Simulation summary

[rev-vdW-DF2] CH3CH(CH3)OH adsorbed on Ru(0001) precovered with 1.9 (MeCp) per nm², 1.59 nm² cell (remark: this method missed its lab check on clean surfaces; the clean surface's cell may differ in width): change in adsorption energy relative to the clean surface (positive = weaker binding) = 0.11 eV